compound & symmetry & theory & shear modulus of elasticity [GPa] & modulus of elasticity in tension [GPa] \\
\hline
Ti₄CAs₃ & #194 & DFT-r2SCAN & 89 & 222 \\
La₃Pd₆Ga₂ & #229 & DFT-r2SCAN & 38 & 98 \\
NbReTe & #216 & DFT-r2SCAN & 68 & 183 \\
Nb₂BSe & #194 & DFT-r2SCAN & 112 & 277 \\
Ag4CdSn & Amm2 & DFT-PBEsol & 29 & 79 \\
Li4Ta3NbO12 & R3 & DFT-r2SCAN & 86 & 211 \\
Tl2TaNb2S6 & R32 & r²SCAN+rVV10 & 37 & 93 \\
Li₂CuSi & #216 & DFT-r2SCAN & 54.8 & 132 \\
ZnIr2Te4 & Fd-3m & r²SCAN+rVV10 & 40 & 103 \\
Sc3TaN4 & Pm-3m & DFT-r2SCAN & 191 & 457 \\
Ba₃AsN & #62 & r²SCAN+rVV10 & 19 & 50 \\
Rh2WO6 & P-31m & r²SCAN+U & 123 & 320 \\
LiNiO2 & C2/m & r²SCAN+U & 86 & 213 \\
Hf₃TiN₄ & #139 & DFT-PBEsol & 174 & 434 \\
CdBi4 & P21/c & DFT-r2SCAN & 7 & 19 \\
Mn₂TaGa & #225 & DFT-r2SCAN & 60 & 154 \\
CdZn₂Se₂Br₂ & #115 & DFT-r2SCAN & 10 & 26 \\
LiAgSc₂S₄ & #74 & DFT-r2SCAN & 33 & 86 \\
Bi12WMo3Te2O36 & P1 & DFT-r2SCAN & 52 & 120 \\
Ag₃Sn₂Ge₃P₆ & #217 & DFT-r2SCAN & 37 & 94 \\
Cs₂Al₂CH₂Te₃ & #13 & DFT-r2SCAN & 9 & 23 \\
Ni₂Co₃O₉ & #2 & DFT-r2SCAN & 114 & 293 \\
Ti4MoC5 & I4/m & DFT-PBEsol & 212 & 512 \\
Sr₂PbTi₄SnO₁₂ & #25 & DFT-r2SCAN & 44 & 109 \\
Cu₂MgSnSe₄ & #82 & DFT-r2SCAN & 23 & 60 \\
MgAl₂SiAs₄ & #82 & r²SCAN+rVV10 & 38 & 97 \\
CaFeCoB₆ & #44 & DFT-r2SCAN & 155 & 373 \\
Sr₄HgSi & #31 & DFT-r2SCAN & 12 & 32 \\
Na₃SrO & #129 & DFT-r2SCAN & 11 & 26 \\
α-ThSi2-type LaSi₂ & - & DFT-r2SCAN & 42 & 108 \\
Be₃SiP₂Se₂ & #115 & DFT-r2SCAN & 66 & 159 \\
ScHf₃N₄ & #221 & DFT-r2SCAN & 185 & 451 \\